Simulation summary

HSE06 run on LaGaGeO5 [Pbam] finished: calculated direct gap E_g^dir = 5.13 eV